Calculated properties

PBE0-1/3 gives CuGeF6 (No. 2) a magnetic moment per atom of 0.12 μB/atom. rVV10 predicts that Ti2ZrMoSe8 (No. 12) (+3% equibiaxial strain in (100)) has a magnetic moment per atom of 0.17 μB/atom. PBEsol+SOC gives Co3Pt2 (No. 164) (+1.5% equibiaxial strain in (0001)) a magnetic moment per atom of 1.09 μB/atom. GGA-PBEsol gives VNbO4 (No. 115) a magnetic moment per atom of 0.33 μB/atom.